## HgZn3Te4 (I-42m), carriers: both
HSE06 results
minimum same-k energy spacing from the lowest conduction band to the next near the conduction band minimum in HSE06: 1.02 eV
smallest vertical energy difference, up to 5 eV, between the electron band and the next band near the conduction band edge in HSE06: 1.02 eV
hole mass mh along the lowest-mass direction with the HSE06 hybrid functional: 0.44 mₑ
HSE06-calculated hole mass mh along the highest-mass direction: 0.45 mₑ
density of states effective mass of holes calculated with the HSE06 hybrid functional: 0.48 mₑ
assured HSE06 hole DOS effective mass: 0.48 mₑ